Simulation summary

Q: What does time-dependent r2SCAN give for Cu(BF₄)F in No. 15?
A: The position of the main maximum of −Im(1/ε) in TD-DFT is 25.5 eV.

Task: estimate the time-dependent r2SCAN result for Ca₄ZnFe₃Si₈O₂₄ in No. 3.
Answer: position of the main maximum of −Im(1/ε) in TD-DFT 23.6 eV

Task: estimate the time-dependent r2SCAN result for GdNpTe₄ in No. 44.
Answer: position of the main maximum of −Im(1/ε) in TD-DFT 16.4 eV

Q: What does time-dependent r2SCAN give for Co(C₆H₆O₂N₄S)₂(NO₃)₂ in No. 2?
A: The position of the main maximum of −Im(1/ε) in TD-DFT is 23.5 eV.

Q: What does time-dependent r2SCAN give for Ag₂SiS₃ in No. 14?
A: The position of the main maximum of −Im(1/ε) in TD-DFT is 19.0 eV.

Task: estimate the time-dependent r2SCAN result for ZrNb₃C₄ in No. 166.
Answer: position of the main maximum of −Im(1/ε) in TD-DFT 23.5 eV

Task: estimate the time-dependent r2SCAN result for Pt₅ZnAs in No. 123.
Answer: position of the main maximum of −Im(1/ε) in TD-DFT 28.8 eV

Task: estimate the time-dependent r2SCAN result for Li2Ni5O9 in P1.
Answer: position of the main maximum of −Im(1/ε) in TD-DFT 25.6 eV